Crystal & Symmetry & System & Functional & Remark & Result \\
\hline
tetragonal Al2Cu & I4/mcm & C16 structure, in tension along [110], other stresses relaxed & r2SCAN & the structure may change to another form before the highest stress; past the first instability in r2SCAN & volume change at 15% tensile strain 7.1 %; volume change at 17.5% tensile strain 8.1 %; volume change at 20% tensile strain 9.2 %; volume change at 22.5% tensile strain 10.6 %; volume change at 25% tensile strain 11.7 %; volume change at 26.2% tensile strain 12.2 % \\
Si(111), with one H on each top Si atom, then modified (added HF: 3.5 per nm²) & - & recoil ejection of SiH2F from the surface, kick along the outward normal to the group SiH2F as a whole, which has 1 Si-Si bond to the surface and whose Si lies 0.64 Å below the highest atom, 1.15 nm² cell at 0 K & RPBE on r2SCAN geometries & the same calculation in r2SCAN missed its lab check on differences between elements' cohesive energies & single-point removal energy of neutral SiH2F with no geometry optimization 2.69 eV \\
α-quartz O2Si & - & Ga_Si–Cu_i complex, charge -1, spin 1/2, about C1 symmetry, nucleus: O with 1 Si at 1.60 Å, 1 Ga at 1.85 Å and 1 Cu at 1.96 Å, 1.96 Å from the atom with the most spin & DD-PBE0 on HSE06 geometries & this charge is never the stable one; the sign means little, as η is near 1 & oxygen-17 quadrupole coupling constant (QCC) -4.26 MHz \\
fluorinated monoclinic HfO2(-111), with 18.3 F per nm² & - & ligand transfer F* + HBr → Br* + HF, which hands Br to a top Hf atom (originally bonded to 5 F and 3 O), 1.31 nm² cell & ωB97M-V//r2SCAN+rVV10 & not checked against measurements; a surface atom is also pulled from its site; other bonds change too; the product has a lower form; the starting site has a lower form; the surface is metastable, as it has a lower form & E_rxn, isolated reactants to isolated products 1.13 eV; desorption energy of the product molecule 0.91 eV \\
BaZrO3 (perovskite, 8 f.u. cell, 1 Ce in place of Zr) & - & stress-free, space group R-3, pseudocubic axes a ≤ b ≤ c, single domain at 0 K and fixed strain & LDA & not checked against measurements & differential permittivity along c averaged over fields from −1 to +1 MV/cm 50.3; induced polarization ΔP_c (E ∥ c, 1 MV/cm) 4.37 μC/cm²; ESD at 1 MV/cm along c 2.18 J/cm³ \\
silicon (space group Fd-3m) substitutionally doped with beryllium to 7.7×10²⁰ atoms/cm³ (1.56 atomic percent) & - & periodic array of neutral dopants, at the undoped r2SCAN lattice, no spin-orbit coupling & TASK on r2SCAN geometries & not checked against measurements & E_V − E_F (undoped host with the same number of holes in jellium) 0.444 eV \\
otherwise clean InP(111)A with the 2×2 reconstruction & - & reaction AsH2C(CH3)3(g) + Cl* → AsHC(CH3)3* + HCl(g) (exchange with a surface group; the molecule's H atom bonds to the surface group's Cl atom, and the rest of the molecule stays on the surface) at a surface In atom, a neighbouring P bears H, 1.80 nm² cell & r2SCAN+rVV10 & - & Bader net atomic charge on the reacting In atom, transition state 0.95 e; Bader net atomic charge on the reacting Cl atom, transition state -0.44 e; Bader net atomic charge on the reacting As atom, transition state 0.14 e; Bader net atomic charge on the reacting H atom, transition state 0.28 e \\
the reaction SiClCH3* → CH3* + SiCl* on Si-terminated Mo5Si3(110) & - & - & rev-vdW-DF2 & this method missed its lab check & activation barrier relative to the adsorbed reactant 1.56 eV \\
amorphous In-Zn oxide (In:Zn = 1:2) & - & In atom (bonded to 5 O; 3.90 Å from the defect) at an O vacancy holding one H (charge +1; as H on metal; the missing O was bonded to 3 In and 2 Zn; nearest metals Zn at 1.9 Å, In at 2.1 Å, In at 2.5 Å, In at 2.7 Å and Zn at 2.7 Å) & r2SCAN & not checked against measurements; a learned potential made the glass; without the cell's charged background, about 0.2 eV higher per unit of positive charge; with the core hole its sign may differ & initial-state contribution to the In 1s binding energy shift from the average over In atoms in the defect-free film 0.25 eV; In 1s binding energy shift in the initial-state approximation, relative to the same atom without the defect -0.03 eV \\
amorphous GaZnO_x (Ga/Zn = 1/1) & - & Zn atom (bonded to 4 O; 3.90 Å from the defect) at an O vacancy (charge +2; the missing O was bonded to 2 Ga and 1 Zn; nearest metals Ga at 2.0 Å, Ga at 2.4 Å, Zn at 2.7 Å, Ga at 3.5 Å and Ga at 3.7 Å) & LAK on r2SCAN geometries & such values missed their lab check; a learned potential made the glass & ⁶⁷Zn NQCC (C_Q) 5.1 MHz \\
pristine TiN (100) facet & - & surface Ti atom (bonded to 5 N, and to B of the adsorbate; 0.1 Å below the adsorbate-free surface's top heavy atom) beside the adsorbed product of the step BCl3 → BCl2* + Cl*, coverage 0.86 per nm² & PBEsol ΔSCF on r2SCAN+rVV10 geometries & its lab check passed, but had no case like this; its calibration, in a metal, may not carry over; the product may have lower forms & Ti 2p3/2 binding energy (referenced to the Fermi level, calibrated to one measured line) 454.64 eV \\
cubic CoSi & P213 & substrate-free layer, 1.75 nm thick, parallel to the (100) plane, 32 atomic layers, both faces Co/Si-terminated and cut 0.87 Å above the next Co/Si layer, with 5.2 F atoms/nm² adsorbed in an ordered layer on the top face, 300 K, current along the less conductive in-plane <100> axis & r2SCAN & not checked against measurements; magnetic here, unlike the bulk, perhaps spuriously; functionals differ widely on its moments & ballistic-limit G/W 3.51 G₀/nm; conductance per unit cross-section in the ballistic limit 0.155 ×10¹⁵ S/m²; ballistic conductance per unit area normalised by its bulk value 2.36; conductivity relative to bulk at the same constant relaxation time 2.28; majority-spin fraction of the ballistic conductance 44 %; fraction of the adsorbate-free film's ballistic conductance along the same lattice direction 1.08 \\
orthorhombic Ni2Si & Pnma & Ag_Si & r2SCAN & - & QTAIM atomic charge q(Ag) -0.15 e; local magnetic moment on Ag 0 μB; relaxation volume 7.0 Å^3; closest Ag-Ni contact 2.46 angstrom; closest Ag-Si contact 3.00 angstrom \\
the reaction Al(C2H5)3* → Al(C2H5)2* + C2H5* on Al/Cu-terminated η2-CuAl(001) (axes b < c < a) & - & - & RPBE//rev-vdW-DF2 & this method puts whole depositions too far uphill & ΔE_r (each adsorbed species calculated separately) -0.47 eV \\
H2(ads) → 2 H(ads) on Ru(0001) with 6.9 preadsorbed Cl atoms per nm² & - & 1.02 nm² cell & r2SCAN+rVV10//rev-vdW-DF2 & the same calculation in rev-vdW-DF2 missed its lab check on clean surfaces' barriers; it binds differently on the clean surface; the top lies below the separated reactants or products & transition-state destabilization relative to the clean surface, both energies referenced to the gas (positive = less stable) 0.56 eV \\
amorphous InZnO_x (In/Zn = 5/1) & - & In atom (bonded to 5 O; 2.38 Å from the defect) at an O vacancy (charge +2; the missing O was bonded to 4 In; nearest metals In at 2.4 Å, In at 2.4 Å, In at 2.6 Å, In at 2.7 Å and In at 3.6 Å) & r2SCAN & not checked against measurements; a learned potential made the glass; without the cell's charged background, about 0.2 eV higher per unit of positive charge; with the core hole its sign may differ & initial-state contribution to the In 1s binding energy shift from the average over In atoms in the defect-free film -0.07 eV; In 1s binding energy shift in the initial-state approximation, relative to the same atom without the defect 0.04 eV \\